First-principles data

[r2SCAN+rVV10 on rescaled PBEsol geometries] Pt (Fm-3m), adsorbed atomic S on the (111) surface, unreconstructed, with the B step (close-packed, with a triangular microfacet), on the vicinal (332) surface with terraces 12.8 Å wide, one S per 8.3 Å of step (remark: not checked against measurements): step binding energy (most stable step site vs. most stable terrace site, positive if the step is favored) = 0.13 eV, change in step line energy upon S segregation from the terrace to the step edge = -15 meV/Å, log10 of the step-to-terrace site occupancy ratio (most stable site of each, dilute Boltzmann estimate at 25 °C) = 2.1, log10 of the step-to-terrace site occupancy ratio (most stable site of each, dilute Boltzmann estimate at 200 °C) = 1.4, log10 of the step-to-terrace site occupancy ratio (most stable site of each, dilute Boltzmann estimate at 400 °C) = 1.0
[r2SCAN+rVV10 on rescaled PBEsol geometries] copper (Fm3̄m, #225), Si solute atom at the (111) surface, unreconstructed stepped (557) surface with 12.4 Å wide terraces and close-packed A-type steps ({100}-type microfacets), one Si every 7.6 Å along the step direction (remark: not checked against measurements; sensitive to the k-mesh; the binding is too near zero to tell its sign): step binding energy (most stable step site vs. most stable terrace site, positive if the step is favored) = 0.02 eV, change in step line energy upon Si segregation from the terrace to the step edge = -3 meV/Å, log10 of the step-to-terrace site occupancy ratio (most stable site of each, dilute Boltzmann estimate at 25 °C) = 0.3, log10 of the step-to-terrace site occupancy ratio (most stable site of each, dilute Boltzmann estimate at 200 °C) = 0.2, log10 of the step-to-terrace site occupancy ratio (most stable site of each, dilute Boltzmann estimate at 400 °C) = 0.1